Calculated properties

According to SCAN, the Li_i^{0} defect in portlandite CaH2O2 (70-atom cell, chemical potentials of the pure elements) (remark: doubtful: it includes the strain energy of another functional's geometry) has an E_f of 0.99 eV.
At the DFT-PBEsol level, a neutral Cu interstitial in Cd2SeTe [Pm] (24-atom cell, from the pure elements) shows an E_f of 1.58 eV.
According to r2SCAN+D3(BJ), the V_Cu^{0} defect (site 1 of 2) in La4Cu3S4O4 [Fmm2] (30-atom cell, chemical potentials of the pure elements) has an E_f of 0.95 eV.
At the DFT-HSE06 level, a neutral Ga-on-C antisite in Hf3GaC2 [P63/mmc] (36-atom cell, from the pure elements) (remark: doubtful: it includes the strain energy of another functional's geometry) shows an E_f of 4.78 eV.
According to r2SCAN+rVV10+SOC, a neutral P-on-Al antisite in Ga3AlN2P2 [Amm2] (32-atom cell, from the pure elements) has an E_f of 2.81 eV.
At the TM level, the V_Si^{0} defect in BaNi2Si [P63/mmc] (32-atom cell, chemical potentials of the pure elements) (remark: doubtful: it includes the strain energy of another functional's geometry) shows an E_f of 3.84 eV.
According to PET-OMat-S (machine-learned potential), the Cu_Au^{0} defect (next to 1 Au, 1 Cu and 6 Sn) in CoAu2CuSn4 [P3m1] (32-atom cell, chemical potentials of the pure elements) has an E_f of 0.42 eV.
At the DFT-HSE06 level, the V_P^{0} defect (site 3 of 3) in Mg5P8 [C2/m] (26-atom supercell, P-rich conditions) (remark: doubtful: it includes the strain energy of another functional's geometry) shows an E_f of 1.70 eV.